monoclinic hafnia (space group P21/c, monoclinic), Ca_Hf-N_O pair, lowest-energy configuration for each charge state by DD-r²SCAN (remark: the supercell may bias an open shell's anisotropy; not checked against measurements) => formation energy sensitivity to equibiaxial tensile strain in the (001) plane for the defect with charge 0, ∂E_form/∂ε -170 meV/%, strain coefficient of the formation energy for uniaxial stress along [100], tension positive, charge state q = 0 -61 meV/%
monoclinic ZrO2 (space group P21/c), C on O's site next to Nb on Zr's site, in its lowest form at each charge by DD-r²SCAN (remark: the supercell may bias an open shell's anisotropy; not checked against measurements) => dE_f/dε_∥ ((001) biaxial strain, tension positive, charge state -2, E_F = E_VBM) -112 meV/%, strain derivative of the defect formation energy under uniaxial tension along [100], charge state -2, Fermi level at the VBM -123 meV/%
bixbyite indium(III) oxide, Sn_In-O_i pair, lowest-energy configuration for each charge state by DFT-r2SCAN (remark: the pair may not be bound; the supercell may bias an open shell's anisotropy; not checked against measurements) => minimum dE_f/dε over defect orientations for biaxial tensile strain in the (001) plane, q = +2, E_F at the VBM -121 meV/%, max. slope of formation energy vs. (001) biaxial tensile strain across orientational variants of the defect, q = +2, E_F = VBM -51 meV/%, dE_f/dε for uniaxial stress ∥ [110] (ε > 0 in tension, q = +2, E_F = E_VBM, min. over orientations) -89 meV/%, upper limit over orientations of the formation energy vs. tensile strain slope, uniaxial stress along [110], charge +2, Fermi energy at the valence band edge 14 meV/%
alpha-quartz SiO2 (space group P3221), Ga on Si's site next to N on O's site, in its lowest form at each charge by DFT-HSE06 (remark: the supercell may bias an open shell's anisotropy; not checked against measurements) => dE_f/dε_∥ ((001) biaxial strain, tension positive, charge state -1, E_F = E_VBM) -56 meV/%, dE_f/dε for uniaxial stress ∥ [100] (ε > 0 in tension, q = -1, E_F = E_VBM, min. over orientations) -42 meV/%, upper limit over orientations of the formation energy vs. tensile strain slope, uniaxial stress along [100], charge -1, Fermi energy at the valence band edge -9 meV/%
HZO (HfZrO4) (space group Pc, monoclinic), Sc_Hf-V_O pair, ordered alloy, ground-state structure in each charge state by DFT-r2SCAN (remark: the supercell may bias an open shell's anisotropy; not checked against measurements) => formation energy sensitivity to equibiaxial tensile strain in the (001) plane for the defect with charge 0, ∂E_form/∂ε 35 meV/%, strain coefficient of the formation energy for uniaxial stress along [100], tension positive, charge state q = 0 22 meV/%
tetragonal rutile tin dioxide, Ni_Sn center, lowest-energy configuration for each charge state by DD-r²SCAN (remark: the spin is unsure; the supercell may bias an open shell's anisotropy; not checked against measurements) => dE_f/dε_∥ ((001) biaxial strain, tension positive, charge state -1, E_F = E_VBM) 63 meV/%, strain derivative of the defect formation energy under uniaxial tension along [100], charge state -1, Fermi level at the VBM 12 meV/%
theta-aluminum oxide (space group C2/m, monoclinic), Ga_Al-N_O pair, lowest-energy configuration for each charge state by DFT-r2SCAN (remark: the supercell may bias an open shell's anisotropy; not checked against measurements) => formation energy sensitivity to equibiaxial tensile strain in the (001) plane for the defect with charge 0, ∂E_form/∂ε -122 meV/%, strain coefficient of the formation energy for uniaxial stress along [100], tension positive, charge state q = 0 -41 meV/%
hexagonal lanthana, Y_La-Y_La pair, lowest-energy configuration for each charge state by DFT-r2SCAN (remark: the supercell may bias an open shell's anisotropy; not checked against measurements) => dE_f/dε_∥ ((001) biaxial strain, tension positive, charge state +1, E_F = E_VBM) 131 meV/%, dE_f/dε for uniaxial stress ∥ [100] (ε > 0 in tension, q = +1, E_F = E_VBM, min. over orientations) 16 meV/%, upper limit over orientations of the formation energy vs. tensile strain slope, uniaxial stress along [100], charge +1, Fermi energy at the valence band edge 30 meV/%
rutile germania (space group P42/mnm, tetragonal), Ir_Ge center, lowest-energy configuration for each charge state by DFT-HSE06 (remark: the supercell may bias an open shell's anisotropy; not checked against measurements) => formation energy sensitivity to equibiaxial tensile strain in the (001) plane for the defect with charge 0, ∂E_form/∂ε -25 meV/%, strain coefficient of the formation energy for uniaxial stress along [100], tension positive, charge state q = 0 -7 meV/%